formula & symmetry & system & method & remark & result \\
\hline
3C-SiC & No. 216 & Cl_C defect, in its lowest form at each charge & HSE & not checked against measurements & relaxation volume (charge +1, Fermi level at the valence band top) 10.8 Å³; relaxation volume (charge +1, Fermi level at the conduction band bottom) 10.4 Å³; slope of the formation energy with tensile biaxial strain in the (001) plane (charge +1, Fermi level at the valence band top) -207 meV/%; slope of the formation energy with tensile strain under uniaxial stress along [110] (charge +1, Fermi level at the valence band top) -109 meV/% \\
ferroelectric orthorhombic HfO2 & - & V_O–H_i center, in its lowest form at each charge & r²SCAN & not checked against measurements & relaxation volume (charge -3, Fermi level at the valence band top) 7.5 Å³; relaxation volume (charge -3, Fermi level at the conduction band bottom) 2.2 Å³; slope of the formation energy with tensile biaxial strain in the (001) plane (charge -3, Fermi level at the valence band top) -39 meV/%; slope of the formation energy with tensile strain under uniaxial stress along [100] (charge -3, Fermi level at the valence band top) 61 meV/% \\
Si & - & In_Si–F_i center, in its lowest form at each charge & r²SCAN & - & relaxation volume (charge 0) 23.3 Å³; slope of the formation energy with tensile biaxial strain in the (001) plane (charge 0, minimum over orientations) -183 meV/%; slope of the formation energy with tensile biaxial strain in the (001) plane (charge 0, maximum over orientations) -170 meV/%; slope of the formation energy with tensile strain under uniaxial stress along [110] (charge 0, minimum over orientations) -120 meV/%; slope of the formation energy with tensile strain under uniaxial stress along [110] (charge 0, maximum over orientations) -51 meV/% \\
GaN & - & O_i defect, in its lowest form at each charge & HSE & the same atoms are lower as another defect; not checked against measurements & relaxation volume (charge +1, Fermi level at the valence band top) 12.4 Å³; relaxation volume (charge +1, Fermi level at the conduction band bottom) 18.5 Å³; slope of the formation energy with tensile biaxial strain in the (001) plane (charge +1, Fermi level at the valence band top) -270 meV/%; slope of the formation energy with tensile strain under uniaxial stress along [100] (charge +1, Fermi level at the valence band top, minimum over orientations) -116 meV/%; slope of the formation energy with tensile strain under uniaxial stress along [100] (charge +1, Fermi level at the valence band top, maximum over orientations) -43 meV/% \\
ZnGaInO4 & No. 10 & N_O–W_In center, with its cations ordered, in its lowest form at each charge & DD-r2SCAN & not checked against measurements & relaxation volume (charge +1, Fermi level at the valence band top) 0.5 Å³; relaxation volume (charge +1, Fermi level at the conduction band bottom) 4.2 Å³ \\
low quartz (SiO2) & - & Pb_Si defect, in its lowest form at each charge & r²SCAN & not checked against measurements & relaxation volume (charge 0) 16.0 Å³; slope of the formation energy with tensile biaxial strain in the (001) plane (charge 0) -64 meV/%; slope of the formation energy with tensile strain under uniaxial stress along [100] (charge 0, minimum over orientations) -46 meV/%; slope of the formation energy with tensile strain under uniaxial stress along [100] (charge 0, maximum over orientations) 13 meV/% \\
beta-Si3N4 & - & Pb_Si defect, in its lowest form at each charge & r²SCAN & not checked against measurements & relaxation volume (charge 0) 15.0 Å³; slope of the formation energy with tensile biaxial strain in the (001) plane (charge 0) -355 meV/%; slope of the formation energy with tensile strain under uniaxial stress along [100] (charge 0, minimum over orientations) -127 meV/%; slope of the formation energy with tensile strain under uniaxial stress along [100] (charge 0, maximum over orientations) -73 meV/% \\
Ag & Fm-3m & Re on Ag's site & r²SCAN & the same calculation in PBEsol missed its lab check & relaxation volume -1.9 Å³; slope of the formation energy with tensile biaxial strain in the (111) plane 13 meV/%; slope of the formation energy with tensile strain under uniaxial stress along [100] 2 meV/% \\
A-La2O3 & - & Ga_i defect, in the lowest form on its migration path & GGA-PBEsol & a rival form or path lies close; not checked against measurements & relaxation volume (charge +1, Fermi level at the valence band top) 15.9 Å³; relaxation volume (charge +1, Fermi level at the conduction band bottom) 16.2 Å³ \\
wurtzite AlN & P63mc & interstitial Si, in the lowest form on its migration path & r²SCAN & depends on the cell's size; a rival form or path lies close; an unsure charge correction; not checked against measurements & relaxation volume (charge +4, Fermi level at the valence band top) 7.9 Å³; relaxation volume (charge +4, Fermi level at the conduction band bottom) 34.9 Å³ \\
Si2N2O & Cmc21 & N on O's site, in its lowest form at each charge & HSE & not checked against measurements & relaxation volume (charge -1, Fermi level at the valence band top) 4.1 Å³; relaxation volume (charge -1, Fermi level at the conduction band bottom) -5.2 Å³; slope of the formation energy with tensile biaxial strain in the (001) plane (charge -1, Fermi level at the valence band top) -100 meV/%; slope of the formation energy with tensile strain under uniaxial stress along [100] (charge -1, Fermi level at the valence band top) -91 meV/% \\
GaAs & - & Zr_Ga–V_Ga center, in the lowest form on its migration path & HSE & a rival form or path lies close; the same calculation in r2SCAN missed its lab check & relaxation volume (charge -2, Fermi level at the valence band top) -9.9 Å³; relaxation volume (charge -2, Fermi level at the conduction band bottom) -47.4 Å³ \\
monoclinic ZrO2 & - & H_i defect, in its lowest form at each charge & DD-r2SCAN & not checked against measurements & relaxation volume (charge -1, Fermi level at the valence band top) 4.5 Å³; relaxation volume (charge -1, Fermi level at the conduction band bottom) 4.2 Å³; slope of the formation energy with tensile biaxial strain in the (001) plane (charge -1, Fermi level at the valence band top) -86 meV/%; slope of the formation energy with tensile strain under uniaxial stress along [100] (charge -1, Fermi level at the valence band top) -89 meV/% \\
W5Si3 & No. 140 & Si_W defect, the 4b W site & r²SCAN & - & relaxation volume (192-site supercell) -1.7 Å³; distance from the defect atom to the nearest Si atom 2.39 Å; displacement of the Si defect atom from the center of its site 0.58 Å; Bader charge of the Si defect atom -0.06 e \\
bcc Fe & Im-3m & S on Fe's site & GGA-PBEsol & the same calculation in RPBE missed its lab check & relaxation volume -0.2 Å³; slope of the formation energy with tensile biaxial strain in the (110) plane 3 meV/%; slope of the formation energy with tensile strain under uniaxial stress along [100] 1 meV/% \\
theta-Al2O3 & - & Si_Al defect, in its lowest form at each charge & DD-r2SCAN & not checked against measurements & relaxation volume (charge -1, Fermi level at the valence band top) 3.5 Å³; relaxation volume (charge -1, Fermi level at the conduction band bottom) -3.7 Å³; slope of the formation energy with tensile biaxial strain in the (001) plane (charge -1, Fermi level at the valence band top) -4 meV/%; slope of the formation energy with tensile strain under uniaxial stress along [100] (charge -1, Fermi level at the valence band top) -64 meV/% \\